Simulation summary

Compound; System; Method; Remark; Result
an isolated pair of neutral La and Os atoms; lowest electronic state found, relative to the separate atoms; scalar-relativistic CCSD(T); "not checked against measurements; less sure, as one determinant describes the pair poorly"; potential energy of interaction with the atoms 0.8 Å apart 844.5 eV
beta-Ga2O3; Rh on the Ga site, charge-state-specific ground-state geometry; DD-r2SCAN; "the supercell may bias an open shell's anisotropy; not checked against measurements"; "linear strain dependence of the formation energy under in-plane biaxial tension on (001), defect charge +2, Fermi level pinned at the valence band edge -8 meV/%; dE_f/dε (uniaxial stress ∥ [100], tensile ε > 0, q = +2, EF = E_VBM) 19 meV/%"